DFT results

bare TiN(100), surface Ti atom (bonded to 5 N, and to Cl of the adsorbate; 0.1 Å above the adsorbate-free surface's top heavy atom) beside the adsorbed product of the step TiCl4 → TiCl3* + Cl*, coverage 0.86 per nm² by r2SCAN ΔSCF on r2SCAN+rVV10 geometries (remark: its lab check passed, but had no case like this; not fully relaxed in its magnetic state; the product may have lower forms) -> Ti 2p3/2 core-level shift with respect to the substrate line 0.59 eV, Ti 2p3/2 initial-state shift vs. the substrate line 0.62 eV, core-hole screening contribution to the Ti 2p3/2 BE shift relative to the substrate signal -0.03 eV
bare anatase TiO2(101), surface Ti atom (bonded to 5 O, and to F of the adsorbate; 0.4 Å below the adsorbate-free surface's top heavy atom; one of 2 alike) beside reacted XeF2 (split into Xe (with no bond to the surface) and 2 × F (on Ti)), coverage 0.86 per nm² by HSE06 ΔSCF on r2SCAN+rVV10 geometries (remark: its lab check passed, but had no case like this; other products may be lower; less sure, as electrons probably drifted into a level that the hole pulls down; less sure for a transition metal in a compound) -> Ti 2p3/2 core-level shift with respect to the substrate line 0.06 eV